Within DFT (r2SCAN), LaZnAlGe2 (space group P3m1) is found to have a La 5d contribution to N(E_F) in states per eV per La atom of 0.20, a La 4f contribution to N(E_F) in states per eV per La atom of 0.036, a Zn 3d contribution to N(E_F) in states per eV per Zn atom of 0.005, an Al 3p contribution to N(E_F) in states per eV per Al atom of 0.031, a Ge 4s contribution to N(E_F) in states per eV per Ge atom of 0.005 and a Ge 4p contribution to N(E_F) in states per eV per Ge atom of 0.091. Ag2MgTiSe4 (space group I-4) was studied in r2SCAN+rVV10, where its formation energy equals -0.81 eV atom⁻¹.